{"formula": "monoclinic Ca5 P2", "sg": "C2/c", "xc": "r2SCAN+rVV10", "phosphorus 3p occupation number per atom": 4.9, "E_F-referenced center of mass of the occupied P 3p partial DOS [eV]": -2.97}